Task: estimate the DFT-r2SCAN result for an O atom (bonded to 2 In and 1 Ga; 3.41 Å from the defect) at an O vacancy (charge +2; the missing O was bonded to 1 In, 1 Ga and 1 Zn; nearest metals Ga at 2.1 Å, In at 2.4 Å, Zn at 2.4 Å, Zn at 2.8 Å and In at 3.2 Å) in a-InGaZnO₄ at a low density of 5.24 g/cm³ (remark: not checked against measurements; a learned potential made the glass; without the cell's charged background, about 0.2 eV higher per unit of positive charge; with the core hole its sign may differ).
Answer: initial-state O 1s core-level shift (CLS) from the mean O binding energy in the defect-free film -0.34 eV and initial-state chemical shift of the O 1s XPS binding energy from the same atom's defect-free value -0.01 eV

Q: What does DFT-r2SCAN give for an O atom (bonded to 2 In and 1 Ga; 3.61 Å from the defect) at interstitial H (charge -1; as a hydroxyl; nearest metals In at 2.6 Å, In at 2.8 Å, In at 2.8 Å, In at 2.9 Å and Ga at 3.0 Å) in amorphous In-Ga-O with In:Ga = 3:1 (remark: not checked against measurements; a learned potential made the glass; the structure isn't a minimum in HSE06; it may ionize in a larger cell; metals trap two of the electrons, and in HSE06 such forms are almost never as stable as charge +1; includes a lasting rearrangement of the glass; without the cell's charged background, about 0.2 eV higher per unit of positive charge; with the core hole its sign may differ)?
A: The initial-state O 1s core-level shift (CLS) from the mean O binding energy in the defect-free film is 0.16 eV and the initial-state chemical shift of the O 1s XPS binding energy from the same atom's defect-free value is -0.05 eV.